DFT results

- LiAgSn2F10·2H2O(1-10) surface (#1): r²SCAN surface energy σ 0.21 J/m²
- CaPdF4(100) surface (#140): r²SCAN surface energy σ 0.48 J/m²
- HgZn4Se5 (P21), (10-2) surface: r2SCAN+rVV10 surface energy σ 0.45 J/m²
- Co4Pd(121) surface (#87): r2SCAN+rVV10 surface energy σ 2.32 J/m²
- CuNiO3(120) surface (#65): r²SCAN (remark: perhaps lowered by a distortion) surface energy σ 1.25 J/m²
- Ti6Fe24AlSi17(112) surface (#71), spin polarisation off: r²SCAN surface energy σ 2.97 J/m²
- Ni3Ga2As(001) surface (#62), spin polarisation off: r²SCAN surface energy σ 1.35 J/m²
- Li2CdGe3(01-12) surface (#156): r²SCAN surface energy σ 0.52 J/m²
- LaAgFe2O6(01-15) surface (#155): r²SCAN surface energy σ 0.93 J/m²
- Na2OsVO6(31-1) surface (#12): r²SCAN (remark: perhaps lowered by a distortion) surface energy σ 0.96 J/m²
- MgCoNi(103) surface (#74): r²SCAN surface energy σ 1.85 J/m²
- Sn4Ge (Imma), (013) surface: r²SCAN surface energy σ 0.76 J/m²
- Fe2AlB2 (Cmmm), (061) surface: GGA-PBEsol surface energy σ 2.32 J/m²
- K5AgO2S(101) surface (#123): r2SCAN+rVV10 surface energy σ 0.37 J/m²
- Fe2RuGe7 (I4/mmm), (310) surface: r²SCAN surface energy σ 1.13 J/m²
- Si2B11P (Cm), (001) surface: r²SCAN (remark: may be polar) surface energy σ 2.73 J/m²